Computed values

We ran HSE06 on Si3GeC6 (space group Cm) (remark: doubtful: it includes the strain energy of another functional's geometry) and found that its energy relative to the composition-weighted average of Si2C3 and Ge2C3 in their Cm forms is -9.101 meV atom⁻¹.